DFT results

Compound; Space group; Case; Functional; Remark; Result
NPdTi2; No. 194; -; hybrid DFT (HSE06); -; calculated E_gap 0.00 eV
Cd3ClI2Sb; No. 6; -; hybrid DFT (HSE06); -; formation energy -0.66 eV atom⁻¹
BaCdCu; No. 187; -; DFT (r2SCAN); -; "resistivity–mean free path product in the basal plane 14.03 10⁻¹⁶ Ω m²; (ρλ)_c 18.54 10⁻¹⁶ Ω m²"
Nb4Ta3; No. 139; -0.75% biaxial strain in the (110) plane; DFT (PBEsol); -; minimum optical phonon frequency ω_min at the Γ point (imaginary modes negative) 38.80 cm⁻¹
Ti2AlN; P63/mmc; -; PET-OMat-S (machine-learned potential); -; formation energy -1.20 eV atom⁻¹
V2MoRh; P4/mmm; -; DFT (PBEsol); without LO-TO splitting; ω_max(Γ) 282 cm⁻¹
rock-salt BaO; No. 225; -1.2% biaxial strain in the (001) plane; DFT (r2SCAN); -; "energy relative to the unstrained structure 2.885 meV per atom; ⟨σ∥⟩ (tension positive) -1.872 GPa"
Co2NiPdZr8; No. 89; -; DFT (LDA); -; "mean density of states in a window of roughly ±0.4 eV centred on EF 1.139 states/eV per atom; alloy formation enthalpy from the I422 parent compounds Zr4CoNi and Zr4CoPd -3.491 meV per atom"
O6PbTa2; No. 123; +0.75% uniaxial strain along [001]; r2SCAN+rVV10; -; atomic volume 13.8 Å³ per atom
AgCdInS3; No. 8; -; DFT (r2SCAN); -; conduction-band effective mass 0.13 m0
ordered AlP0.75As0.25; No. 160; -; PET-OMAD-S+D3(BJ) (machine-learned potential); -; "C44 35.09 GPa; ν (Hill average) 0.292; empirically predicted hardness HV 6.083 GPa; polycrystalline longitudinal elastic wave velocity vl 7.008 km/s; isotropic aggregate VS 3.799 km/s; θD from the mean sound velocity 461.1 K"
Cu3Te2; No. 99; -; SCAN; -; mean density of states in a window of roughly ±0.2 eV centred on EF 0.366 states/eV per atom
CoCu4Ta; No. 216; -; DFT (r2SCAN); -; calculated E_gap 0.00 eV
PdTiZn2; No. 59; -; DFT (PBEsol); -; "minimum optical phonon frequency ω_min at the Γ point (imaginary modes negative) 78.13 cm⁻¹; electron-phonon interaction constant lambda 0.259; mean free path le of conduction electrons at 300 K 5.861 nm"
Al2In2N3Sb; No. 8; -; DFT (PBEsol); -; minimum optical phonon frequency ω_min at the Γ point (imaginary modes negative) 73.85 cm⁻¹
Ge2HfPt; No. 129; on the lattice of HfCoGe2; DFT (r2SCAN); -; "nearest-neighbor distance averaged over all atoms 2.645 Å; ⟨dNN⟩ (Pt site, 4-fold coordination) 2.597 Å"